The reaction Y* + 3 F* + 3 Al(CH3)3(g) → Y vacancy + Y(CH3)3(g) + 3 AlF(CH3)2(g) at a top Y atom (originally bonded to 3 O and 3 F) on fluorinated (111) surface of cubic bixbyite Y2O3, 3.1 F atoms/nm² (1.94 nm² surface cell) was studied in ωB97M-V//r2SCAN+rVV10 (remark: r2SCAN+rVV10 missed its lab check on which materials etch), where its overall reaction energy per atom removed equals 10.86 eV.
Within rev-vdW-DF2//r2SCAN+rVV10, the reaction Hf* + 4 Cl* + 4 HCOOH(g) → Hf vacancy + Hf(HCOO)4(g) + 4 HCl(g) at a top Hf atom (originally bonded to 4 O and 3 Cl) on Cl-terminated m-HfO2(-111) (9.2 Cl nm⁻²) (1.31 nm² surface cell) (remark: r2SCAN+rVV10 missed its lab check on which materials etch; includes the strain of a crowded layer; may include a rearrangement of the surface) is found to have an overall reaction energy per atom removed of 0.87 eV.
Within ωB97M-V//r2SCAN+rVV10, the reaction Hf* + 4 F* + 3 CH3SH(g) → Hf vacancy + HfF(SCH3)3(g) + 3 HF(g) at a top Hf atom (originally bonded to 6 F) on (100) HfF4 (1.52 nm² surface cell) (remark: r2SCAN+rVV10 missed its lab check on which materials etch) is found to have an overall reaction energy per atom removed of 6.48 eV.
The reaction Ga* + 3 F* + NH3(g) → Ga vacancy + GaF3(NH3)(g) at a top Ga atom (originally bonded to 5 F) on GaF3(01-12) at its fivefold site (2.01 nm² surface cell) was studied in HSE06-D3(BJ)//r2SCAN+rVV10 (remark: not checked against measurements), where its overall reaction energy per atom removed equals 2.58 eV.
The reaction Al* + 3 F* + 3 NH3(g) → Al vacancy + Al(NH2)3(g) + 3 HF(g) at a top Al atom (originally bonded to 5 F) on five-coordinate site of α-AlF3(01-12) (1.92 nm² surface cell) was studied in rev-vdW-DF2//r2SCAN+rVV10 (remark: r2SCAN+rVV10 missed its lab check on which materials etch), where its overall reaction energy per atom removed equals 7.71 eV.
The etch reaction ScF3(s) + 3 HCOOH(g) → Sc(HCOO)3(g) + 3 HF(g) of ScF3(s) (space group Pm-3m) was studied in rev-vdW-DF2//r2SCAN+rVV10 (remark: only r2SCAN+rVV10 has a lab check's verdict), where its overall reaction energy per atom removed equals 3.12 eV.
The etch reaction MgCl2(s) + iPrOH(g) → MgCl(OiPr)(g) + HCl(g) of bulk MgCl2 (space group R-3m) was studied in ωB97M-V//r2SCAN+rVV10 (remark: only r2SCAN+rVV10 has a lab check's verdict), where its overall reaction energy per atom removed equals 3.54 eV.
The reaction Co* + 2 Cl* + HI(g) → Co vacancy + CoClI(g) + HCl(g) at a top Co atom (originally bonded to 5 Cl) on (10-14) CoCl2 (1.49 nm² surface cell) was studied in rev-vdW-DF2//r2SCAN+rVV10 (remark: r2SCAN+rVV10 missed its lab check on which materials etch), where its overall reaction energy per atom removed equals 1.92 eV.